Computed values

Q: What does rev-vdW-DF2 give for the reaction (Cp)* → CHCHCHCHCH* on Rh(111) precovered with 4.0 CO per nm² (1.01 nm² cell) (remark: not checked against measurements)?
A: The ΔE of reaction with adsorbates at infinite separation is 0.49 eV.

Task: estimate the rev-vdW-DF2 result for SiF2I2(ads) → SiF2I(ads) + I(ads) on Si-terminated tetragonal WSi2(112) (remark: not checked against measurements).
Answer: ΔE of reaction with adsorbates at infinite separation -1.50 eV